Computed values

With PBEsol, we obtain for Sc6CuSe2 (P-62m) an enthalpy of formation of -0.79 eV atom⁻¹.
Calculations on GaAl2Se3 (C2/m) with PBEsol (remark: doubtful: it includes the strain energy of another functional's geometry) yield an enthalpy of formation of -0.63 eV atom⁻¹.
With r2SCAN, we obtain for Mg4In2N (I41/amd) an enthalpy of formation of -0.40 eV atom⁻¹.
With AM05, we obtain for Zr2Cu3Ga (Fmmm) (remark: doubtful: it includes the strain energy of another functional's geometry) an enthalpy of formation of -0.29 eV atom⁻¹.
With SevenNet-l3i5 (machine-learned potential), we obtain for Y3InIr4O14 (R-3m) an enthalpy of formation of -1.83 eV atom⁻¹.
With r2SCAN+D3(BJ), we obtain for Rb2KCu3As2 (R-3m) (remark: doubtful: it includes the strain energy of another functional's geometry) an enthalpy of formation of -0.33 eV atom⁻¹.
Calculations on La3Pt2CuIn3 (P-62m) with r2SCAN yield an enthalpy of formation of -0.92 eV atom⁻¹.
Calculations on Ba2PbCaSe3S (P1) with PBEsol yield an enthalpy of formation of -1.67 eV atom⁻¹.
With BEEF-vdW, we obtain for Fe5Co2Ni5 (C2/m) (remark: doubtful: it includes the strain energy of another functional's geometry) an enthalpy of formation of -0.01 eV atom⁻¹.
With r2SCAN+SOC, we obtain for PdZn3 (I4/mmm) (remark: doubtful: it includes the strain energy of another functional's geometry) an enthalpy of formation of -0.37 eV atom⁻¹.
With LDA, we obtain for PbSbO2Cl (Cmcm) (remark: doubtful: it includes the strain energy of another functional's geometry) an enthalpy of formation of -1.55 eV atom⁻¹.
Calculations on Fr4TlBr5 (I4) with PBEsol yield an enthalpy of formation of -1.62 eV atom⁻¹.